DFT results

vdW-DF-cx gives nickel(II) tungstate(010) surface (P2$_{1}$/c, #14) (9.3 Å slab) (remark: doubtful: it includes the strain energy of another functional's geometry) a surface energy γ of 1.0 J/m2.
HSE12s predicts that Ag2 Co2 Cu1(001) surface (C2/m, #12) (5.5 Å slab) (remark: doubtful: it includes the strain energy of another functional's geometry) has a surface energy γ of 1.0 J/m2.
HSE06 predicts that Ge4 Ti3 Zr2(100) surface (P2$_{1}$/c, #14) (13.0 Å slab) (remark: doubtful: it includes the strain energy of another functional's geometry) has a surface energy γ of 1.8 J/m2.
r2SCAN+SOC predicts that Au1 Ba1 Mg2(11$\bar{2}$0) surface (R3m, #160) (7.2 Å slab) (remark: doubtful: it includes the strain energy of another functional's geometry) has a surface energy γ of 0.6 J/m2.
PET-MAD-S 1.6 (machine-learned potential) predicts that theta-CuGa$_{2}$(001) surface (17.3 Å slab) has a surface energy γ of 1.0 J/m2.
LDA predicts that the (100) surface of CeCoGe3 (I4mm) (10.6 Å film) (remark: doubtful: it includes the strain energy of another functional's geometry) has a surface energy γ of 1.4 J/m2.
PET-OMAD-S (machine-learned potential) predicts that the (110) surface of half-Heusler LiZnAs (F-43m) (8.3 Å film) has a surface energy γ of 0.6 J/m2.
SevenNet-0 (machine-learned potential) gives Ir1 P1 Sb1(010) surface (P2$_{1}$/c, #14) (9.3 Å slab) a surface energy γ of 0.7 J/m2.
HSE06 predicts that Ba2 Bi2 Sn1(100) surface (P4/mbm, #127) (8.4 Å slab) (remark: doubtful: it includes the strain energy of another functional's geometry) has a surface energy γ of 0.4 J/m2.
HSE06 gives Ba1 Cu1(11$\bar{2}$0) surface (R$\bar{3}$m, #166) (4.4 Å slab) (remark: doubtful: it includes the strain energy of another functional's geometry) a surface energy γ of 0.5 J/m2.
r2SCAN predicts that Cu2 S2 Se1 Sn1(110) surface (Cmc2$_{1}$, #36) (11.6 Å slab) has a surface energy γ of 0.4 J/m2.
PBEsol gives Au2 Cu1(10$\bar{1}$0) surface (P$\bar{6}$2m, #189) (6.5 Å slab) a surface energy γ of 1.2 J/m2.
SevenNet-l3i5 (machine-learned potential) gives Co1 Mo1 Nb2(110) surface (P4/mmm, #123) (8.9 Å slab) a surface energy γ of 1.8 J/m2.
PET-OMat-S (machine-learned potential) gives C1 Fe2 Sc2 Sn2(010) surface (C2/m, #12) (6.7 Å slab) a surface energy γ of 1.4 J/m2.
PET-OMat-S (machine-learned potential) gives Al3 Cu1 Pd2(11$\bar{2}$0) surface (P$\bar{3}$m1, #164) (6.4 Å slab) a surface energy γ of 1.1 J/m2.
r2SCAN+rVV10 predicts that the (100) surface of CaIrNiP2 (I-4m2) (3.9 Å film) has a surface energy γ of 1.3 J/m2.
r2SCAN+SOC predicts that ordered In$_{0.6}$Ga$_{0.4}$As$_{0.4}$Sb$_{0.6}$(11$\bar{2}$0) surface (R3m, #160) (8.8 Å slab) (remark: doubtful: it includes the strain energy of another functional's geometry) has a surface energy γ of 0.5 J/m2.
r2SCAN predicts that ordered Ba$_{0.5}$Sr$_{0.5}$(110) surface (Fd$\bar{3}$m, #227) (10.1 Å slab) has a surface energy γ of 0.3 J/m2.
PBEsol gives Sc1 V2(110) surface (I4/mmm, #139) (6.7 Å slab) a surface energy γ of 2.1 J/m2.
LDA predicts that the (10-10) surface of CaCuIn (P-62m) (6.4 Å film) (remark: doubtful: it includes the strain energy of another functional's geometry) has a surface energy γ of 1.0 J/m2.
HSE06 gives Bi1 K1 S1 Te1(11$\bar{2}$0) surface (R3m, #160) (4.3 Å slab) a surface energy γ of 0.2 J/m2.
r2SCAN gives Pd1 Pt4 Ru1(110) surface (P4/mmm, #123) (7.7 Å slab) a surface energy γ of 2.2 J/m2.
HSE06 predicts that Co1 Cu1 Pt1(110) surface (P4mm, #99) (7.6 Å slab) (remark: doubtful: it includes the strain energy of another functional's geometry) has a surface energy γ of 1.6 J/m2.
vdW-DF3-opt2 gives Ge1 Sc2(001) surface (P4/nmm, #129) (7.4 Å slab) (remark: doubtful: it includes the strain energy of another functional's geometry) a surface energy γ of 1.1 J/m2.